Simulation summary

r2SCAN+rVV10 run on Ge(111):H (1 H per top Ge), etch step (*Ge)SiBr3 + HF(g) + H2O(g) → *GeH + H2O(g) + SiBr3F(g) (HF breaking the last Si-Ge back bond, with H2O as the proton's relay), 1.25 nm² cell finished: newly formed Ge–H bond distance in the product state = 1.54 Å